First-principles data

Compound & Symmetry & Functional & Result \\
\hline
Y₄PtAl₃ & Pmm2, orthorhombic & r2SCAN & average volume per atom 24.2 Å³/atom \\
Ca₄Mn₃Zn & Pmm2, orthorhombic & PBEsol+DMFT & long-time d-shell moment in the paramagnet (maximum over sites) 3.823 Bohr magnetons; maximum instantaneous local moment of a d shell 3.869 Bohr magnetons \\